First-principles data

Q: What does HSE06 give for intermetallic Ti2Cr in No. 63 (+2.4% axial strain in the [010] direction) (remark: without LO-TO splitting)?
A: The highest optical phonon frequency at Γ is 313 cm⁻¹.